Computed values

Within r2SCAN+U, scaled to measurement, AlCaNaO6Te (P21) (ion: Mn2+, site: Ca) is found to have a Mn²⁺ emission energy (r2SCAN+U) of 2.25 eV.
Within r2SCAN+U, Y6V5SiO24 (I-4m2) (remark: the magnetic order is undecided) is found to have a total magnetic moment per atom of 0.0 μB per atom.
Ca2MgMoO6 (P21/c) was studied in GGA-PBEsol, where its enthalpy of formation equals -2.7 eV atom⁻¹.
Within r2SCAN meta-GGA, As5Ge2Ir7Ta6 (P1) is found to have a cell volume per atom of 19 Å3/atom.
ordered Ta4Se0.5S0.5 (C2/m) was studied in r2SCAN meta-GGA, where its enthalpy of formation equals -0.4 eV atom⁻¹.
Ge2MnNiO6 (R-3) was studied in r2SCAN+U, where its oxygen evolution overpotential η equals 0.57 V, its reaction free energy of the OH* → O* step equals 1.80 eV and its ΔG_OH* equals 0.83 eV.
S5TeW3 (C2/m) was studied in DD-RSH-CAM with spin-orbit coupling, where its calculated difference between the lowest direct and fundamental band gaps (E_dir − Eg) in DD-RSH-CAM equals 0.37 eV.
Co2Al2Te5 (P63/mmc) was studied in r2SCAN+rVV10, where its cell volume per atom equals 26 Å3/atom.
Within r2SCAN+rVV10, against HSE06's band edges, P incorporated on the S sublattice (P(S)) in BeCuGaS4Zn (P2221) is found to have an acceptor ionization energy ΔEA from the valence band edge of 1.18 eV, a depth of the defect's deepest level from the nearer band edge of 1.18 eV and a classical capture barrier height in the configuration coordinate diagram of 4.30 eV.
A (116) slab of Cd3HgSe4Te2Zn2 (P-4m2) was studied in r2SCAN+rVV10, where its surface energy σ equals 0.4 J/m².
Within r2SCAN meta-GGA, MnPt3 (I4/mmm) is found to have a total magnetic moment per atom of 0.0 μB per atom. Experimentally, MnPt3 (Cu3Au type, Pm-3m) has a saturation moment per atom of 1.03 μB (77 K).
Ba6F34Mg11 (P-1) was studied in r2SCAN meta-GGA, where its compression modulus equals 67 GPa.
Al2Ge5O13 (P-1) was studied in G0W0@r2SCAN, before the exciton, where its one-shot GW bandgap before subtracting the exciton binding energy equals 5.04 eV.
Within r2SCAN meta-GGA, half-Heusler AsHfIr is found to have a compression modulus of 175 GPa.
Within r2SCAN meta-GGA, a (110) slab of AgGaSe4Zn2 (I-42m) is found to have a surface energy σ of 0.4 J/m².
Cs2F14Mg4Si (C2/m) was studied in r2SCAN meta-GGA, where its compression modulus equals 49 GPa.